Compound  Space group  Theory  Volumetric mass density [g/cm^3]  Energy relative to competing phases [meV atom⁻¹]  Cohesive energy [eV/atom]  DOS at the Fermi level [per eV per atom]
PaRhAl5  P4/mmm  r²SCAN  6.11  -16  4.82  0.68
Sc2Rh5ZnB2  P4/mbm  r²SCAN  8.78  -95  5.78  0.45
Ca3PdAu  P21/c  r²SCAN  5.17  28  3.41  0.55
ScHf5Si4  P4/m  r²SCAN  9.64  26  6.26  0.62